Computed values

When the point defect Al_C in 4H-SiC (space group P63mc) (4H polytype, C(h) site, q = -1, no phonon-carrier scattering, defect concentration 1×10²⁰ cm⁻³, directionally averaged) is calculated with PBEsol (partly with r2SCAN force constants) + T-matrix and Boltzmann transport (remark: the same calculation in r2SCAN missed its lab check on dopants that give free carriers; from a small supercell, whose images affect the defect strongly), the lattice thermal conductivity at room temperature with defect scattering from the mass difference only is 370 W m-1 K-1.